| Crystal | Symmetry | System | Method | Remark | Result |
|---|---|---|---|---|---|
| amorphous In-Ga-Zn oxide (In:Ga:Zn = 1:2:1) | - | O atom (bonded to 2 Ga and 2 Zn at 1.89 to 2.17 Å), defect-free, quenched sample 3 | r2SCAN with semicore states | such values missed their lab check; a learned potential made the glass | quadrupole coupling C_Q of ¹⁷O 4.36 MHz |
| Ru | P63/mmc | jump of one solute Mo atom into a neighboring Ru vacancy, 2.64 Å jump with fractional vector 0.33, 0.67, 0.5 | LAK + a wind-force scattering model | the same calculation in r2SCAN missed its lab check; its sign is often wrong in transition metals | electron-wind coefficient K, the wind's effective charge times the resistivity (negative if pushed along the electron flow) (current along the jump) 175 μΩ cm |
| (0001) surface of β-Si3N4 with 6.0 OH and 6.0 NH groups per square nanometre | - | reaction RuCpEt(CO)2 → Ru(C5H5)Et(CO)* + CO (RuCpEt(CO)2 = dicarbonyl(cyclopentadienyl)(ethyl)ruthenium), 1.50 nm² cell, gas at 10 Pa | transition-state theory on r2SCAN+rVV10 | this method missed its lab check on sticking probabilities; the slab has a lower form; with estimated vibrations | log10 of the net rate per site in s⁻¹, ignoring competing reactions (150 °C) -18.5; log10 of the net rate per site in s⁻¹, ignoring competing reactions (250 °C) -15.2; log10 of the net rate per site in s⁻¹, ignoring competing reactions (350 °C) -13.0; log10 of the net rate per site in s⁻¹, ignoring competing reactions (450 °C) -11.3 |
| amorphous SiO2 with 4.1 OH/nm² | - | reaction O-[C3H9Si]* + Ru(dmpd)2 → O-Ru(dmpd)* + [C3H9Si]dmpd (Ru(dmpd)2 = bis(2,4-dimethylpentadienyl)ruthenium) at a full inhibitor layer of (dimethylamino)trimethylsilane (bound by SiMe3(NMe2) + H* → SiC3H9* + C2H7N; 2.8 per nm²), less one molecule per cell,, 1.45 nm² cell, gas at 10 Pa | transition-state theory on optB88-vdW//r2SCAN+rVV10 | not checked against measurements; from a constrained structure, not a true saddle; one patch of a glass that a learned potential made; the final products' energy is unknown; the slab has a lower form; with estimated vibrations | log10 of the net rate per site in s⁻¹, ignoring competing reactions (150 °C) -24.5; log10 of the net rate per site in s⁻¹, ignoring competing reactions (250 °C) -20.1; log10 of the net rate per site in s⁻¹, ignoring competing reactions (350 °C) -17.0 |
| a-InGaZnO4 | - | Ga atom (bonded to 4 O; to 5 O without the defect; 2.29 Å from the defect) at an O vacancy (charge +2; the missing O was bonded to 1 In, 1 Ga and 1 Zn; nearest metals Zn at 2.0 Å, Ga at 2.3 Å, In at 2.5 Å, Ga at 3.1 Å and Ga at 3.3 Å) | r²SCAN | such values missed their lab check; a learned potential made the glass | quadrupole coupling C_Q of ⁷¹Ga 11.0 MHz; field-gradient asymmetry η 0.45 |
| gaseous Bi(SH)⁻ | - | doublet, anion of: (sulfanyl)bismuth | ωB97X-D3(BJ) | - | zero-point energy 0.226 eV |
| amorphous In-Ga-Zn oxide (In:Ga:Zn = 4:2:3) | - | H atom (of a hydroxyl; nearest O at 0.976 and 2.22 Å; its O has In at 2.13 Å (which has 5 O), Zn at 2.16 Å (4 O), In at 2.22 Å (5 O)) at interstitial H (charge +1; as a hydroxyl; nearest metals In at 2.6 Å, In at 2.7 Å, Zn at 2.9 Å, In at 3.2 Å and In at 3.3 Å) | r²SCAN | such values missed their lab check, which had only other elements; a learned potential made the glass | quadrupole coupling C_Q of ²H 0.268 MHz; field-gradient asymmetry η 0.03 |
| zinc-blende Si0.5Ge0.5 | F-43m | cadmium incorporated on the silicon sublattice, an ordered alloy, in its lowest form at each charge | DD-r2SCAN | not checked against measurements | relaxation volume (charge -2, Fermi level at the valence band top) 11.7 Å³; relaxation volume (charge -2, Fermi level at the conduction band bottom) 17.0 Å³; slope of the formation energy with tensile biaxial strain in the (001) plane (charge -2, Fermi level at the valence band top) -82 meV/%; slope of the formation energy with tensile strain under uniaxial stress along [110] (charge -2, Fermi level at the valence band top) -40 meV/% |